Computed values

mBEEF run on Cd2RhScZn2 [Imm2, #44] (remark: doubtful: the cell and its end members may not have kept one structure) finished: energy of mixing from ScRhZn4 and ScRhCd4 in the F-43m structure = 45.39 meV/atom